DFT results

Ir2CoGe4, (110)-oriented film, approximately 10 Å thick, indexed in the ordered unit cell, with Si on the outermost Ge sites by HSE => electron work function 4.9 eV
Zr3PtNi2Zn3 (10-10) surface in P-62m, 18.0 Å thick by MS-PBEl => electron work function 3.6 eV
La2Cu2O5 in Pbam, (100) surface, 5.4 Å film by HSE03 => electron work function 3.7 eV
BaSrRhGe (11-20) surface in R3m, 4.3 Å thick by GGA-PBEsol => electron work function 2.6 eV
In2AlN3 (10-10) surface in P-3m1, 8.2 Å thick by GGA-PBEsol => electron work function 5.0 eV
Au (110) surface in C2/m, 9.9 Å thick by r²SCAN (remark: doubtful) => electron work function 5.3 eV; vs observed: Au (fcc, Fm-3m): work function 5.2 eV (single crystal, (110) face)
NbMo, (110) film, about 9 Å thick by r²SCAN => electron work function 4.4 eV
ZrTiSe2Te2, Ta on the Zr site (Ta(Zr)) in a sheet, substituted fraction x = 1/12 by DFT-LDA (remark: doubtful) => electron work function 5.0 eV
TiPd, (010) film, about 11 Å thick (on the ordered crystal's own axes) by GGA-PBEsol => electron work function 4.3 eV
CaCo2P2, (100)-oriented film, approximately 8 Å thick, indexed in the ordered unit cell, with Mg on the outermost Ca sites by GGA-PBEsol => electron work function 4.4 eV
NbNiAs in Pnma, (100) surface, 9.4 Å film by TM => electron work function 4.9 eV
Hf2In5, (100)-oriented film, approximately 10 Å thick by rev-vdW-DF2 => electron work function 4.0 eV